aqueous [MoO(HO2)(O2)2(H2O)]⁻ (roughly pentagonal bipyramidal, singlet, ligand bound by 5 O, protonated at O; ligand, in any protonation state: peroxide) was studied in B3LYP-D4/C-PCM with no outer waters, where its d_min(Mo–O_ligand) equals 1.946 Å, its longest bond length from Mo to the ligand's O equals 1.999 Å, its bond distance between molybdenum and the oxo oxygen equals 1.687 Å and its Mo–O distance to the aqua ligand equals 2.554 Å.